ordered AlAs0.5Sb0.5 [R3m], (0001) biaxial strain, ε = +1.5%; PBE+D3(BJ); atomic volume: 26.4 Å³/atom
ordered Hf0.25Zr0.75N [Cmmm]; DFT-PBEsol; atomic volume: 11.7 Å³/atom
Pb2ZrTiO6 [Amm2]; DFT-r2SCAN; atomic volume: 13.8 Å³/atom
LiInSe2 [P4/mmm]; DFT-r2SCAN; atomic volume: 21.4 Å³/atom
YSc2InN4 [P4mm], under 2.5 GPa; revPBE; atomic volume: 12.7 Å³/atom
TaNbMoP3 [Amm2]; DFT-PBEsol; atomic volume: 15.1 Å³/atom
Cr3Ge2 [P-6m2]; DFT-PBEsol; atomic volume: 13.5 Å³/atom
ordered Sn0.125Si0.875 [Amm2], (001) biaxial strain, ε = -1%; LAK; atomic volume: 21.9 Å³/atom